Computed values

The (100) surface of rutile TiO2 (space group P42/mnm) (7.0 Å film) was studied in GGA-PBE, where its mean distance to the nearest neighbour equals 1.881 Å, its distance between the film's outermost nuclei equals 6.528 Å and its shortest distance between two atoms equals 1.853 Å.
ThCr2Si2-type BaNi2As2 was studied in GGA-PBEsol, where its volume equals 19.5 Å³ per atom.
A neutral V_{Pt} center in PtNiAl3 (space group Cm, No. 8) (biaxially strained by -0.5% in the (11-20) plane, cell of 30 atoms) was studied in GGA-PBEsol, where its density of states within about 0.4 eV of the Fermi level equals 0.275 states/eV per atom.
A Cd_{Mn} center in MnTe (space group P-3m1, No. 164) (1 in every 18 substituted) was studied in GGA-PBE, where its density of states within about 0.4 eV of the Fermi level equals 0.406 states/eV per atom, its spin polarisation near the Fermi level equals -0.95 %, its net spin moment of the cell equals 4.848 μB and its largest spin moment on one atom equals 3.907 μB.
Within r2SCAN meta-GGA, La3YTa2Nb2O16 (space group C2, No. 5) is found to have a formation energy of -3.53 eV per atom.
A neutral V_{C} center (site 1 of 2) in Ta6C2N (space group P312, No. 149) (27-atom host supercell) was studied in r2SCAN meta-GGA, where its density of states within about 0.4 eV of the Fermi level equals 0.406 states/eV per atom.
A S_{F} center in elpasolite Cs2NaYF6 (space group Fm-3m, No. 225) (16.7% S-doped) was studied in DFT-LDA, where its calculated widest gap near the Fermi level equals 3.597 eV and its calculated gap between filled and empty levels equals 0.000 eV.
A sheet of WMoS3Se (space group Cm, No. 8) (2 ML) was studied in rev-vdW-DF2 (remark: doubtful), where its electron effective mass equals 0.80 electron masses.
The (100) surface of Pd2Ni5 (space group C2/m, No. 12) (slab thickness = 12.0 Å) was studied in GGA-PBEsol, where its calculated band gap equals 0.00 eV.
Within rev-vdW-DF2, an In_{Ge} center (site 2 of 2) in ScGe2SbTe5 (space group P3m1, No. 156) (1 in every 8 substituted) is found to have a substitution energy of -0.12 eV.
Within GGA-PBEsol, Ga6AlInN8 (space group Cm, No. 8) is found to have a volume of 11.7 Å³ per atom.
The (010) surface of GaAlP2 (space group Pmc21, No. 26) (slab thickness = 6.7 Å) was studied in GGA-PBE, where its ionization energy equals 5.58 eV.
Within PET-OMat-S (machine-learned potential), RbKPtCl6 (space group F-43m, No. 216) is found to have a volume of 28.7 Å³ per atom.
A Ge_{Bi} center in α-BiNbO4 (1 in every 8 substituted) was studied in GGA-PBEsol, where its lattice constant a equals 5.665 Å, its lattice constant b equals 11.69 Å, its lattice constant c equals 4.985 Å, its mean distance from the doped site to its 4 nearest neighbours equals 1.928 Å and its change in volume per atom equals -0.373 %.
A sheet of VPtSSe3 (space group Pm, No. 6) (1 ML) was studied in DFT-LDA (remark: doubtful: it includes the strain energy of another functional's geometry), where its formation energy equals -0.48 eV per atom.
A P_{C} center (next to 3 Nb and 3 Zr) in ZrNb3C4 (space group R-3m, No. 166) (6.25% P-doped) was studied in rev-vdW-DF2, where its density of states within about 0.4 eV of the Fermi level equals 0.316 states/eV per atom.
The (110) surface of CdGeP2 chalcopyrite (slab thickness = 4.0 Å) was studied in r2SCAN meta-GGA, where its electron affinity equals 4.38 eV. In experiments on CdGeP2 (chalcopyrite, I-42d), the electron affinity is 3.98 eV.
The (110) surface of L10 NiPd (slab thickness = 5.7 Å) was studied in MEAM (force field), where its surface energy equals 1.72 J/m².
Within revPBE, the (11-20) surface of CuPt-ordered GaAlAs2 (slab thickness = 8.0 Å) (remark: doubtful: it includes the strain energy of another functional's geometry) is found to have a surface energy of 0.53 J/m².
Within SevenNet-0+D3(BJ) (machine-learned potential), In4GaAs2Sb3 (space group Cm) is found to have a shear modulus (Hill average) of 13.53 GPa, a Young's modulus (Hill average) of 36.91 GPa, a Poisson's ratio (Hill average) of 0.364, a Vickers hardness (empirical estimate) of 2.043 GPa, a longitudinal speed of sound in a polycrystal of 3.360 km/s and a transverse speed of sound in a polycrystal of 1.553 km/s.
The (010) surface of Hf2Zr3C2N3 (space group Immm, No. 71) (slab thickness = 6.8 Å) was studied in GGA-PBEsol, where its work function equals 2.74 eV.
Mg2SnBr6 (space group C2/m, No. 12) was studied in TPSS (remark: doubtful: it includes the strain energy of another functional's geometry), where its formation energy equals -1.36 eV per atom.
Within GGA-PBE, a sheet of γ-GaSe (1 ML) (remark: doubtful: it includes the strain energy of another functional's geometry) is found to have a formation energy of -0.60 eV per atom.
K3RbH4 (space group Pm-3m, No. 221) was studied in GGA-PBE, where its electron effective mass equals 0.48 electron masses.